DFT-HSE06 run on orthorhombic Cu2 F1 N1 O4 [Fdd2, no. 43] finished: calculated minimum direct energy gap = 3.65 eV